crystal	system	functional	remark	result
pristine (0001) facet of α-phase Al2O3	surface Al atom (bonded to 3 O, and to S of the adsorbate; 0.5 Å above the adsorbate-free surface's top heavy atom) beside intact adsorbed COS, coverage 0.73 × 10¹⁴ cm⁻²	r2SCAN ΔSCF on r2SCAN+rVV10 geometries	its lab check passed, but had no case like this; its calibration, in a metal, may not carry over	core-level Al 2p3/2 binding energy (from the vacuum level of the adsorbate-free surface, calibrated to one measured line) 79.18 eV
pristine AlN(10-10)	surface Al atom (bonded to 3 N, and to O of the adsorbate; level with the adsorbate-free surface's top heavy atom; Al-N 1.83 to 1.94 Å, Al-adsorbate O 1.90 Å) beside intact adsorbed CoCp(CO)2, coverage 1.08 × 10¹⁴ cm⁻²	r2SCAN ΔSCF on r2SCAN+rVV10 geometries	its lab check passed, but had no case like this; its calibration, in a metal, may not carry over	core-level Al 2p3/2 binding energy (from the vacuum level of the adsorbate-free surface, calibrated to one measured line) 78.89 eV
bare Al(111)	surface Al atom (bonded to 9 Al, and to W of the adsorbate; level with the adsorbate-free surface's top heavy atom) beside intact adsorbed WF6, coverage 0.91 per nm²	RPBE ΔSCF on r2SCAN+rVV10 geometries	its lab check passed, but had no case like this; partly dissociated, with a bond stretched by over 18%; at best metastable, as a reacted form is lower	core-level Al 2p3/2 binding energy (from the Fermi level, calibrated to one measured line) 72.35 eV; core-level Al 2p3/2 binding-energy shift (relative to the substrate's own line) -0.29 eV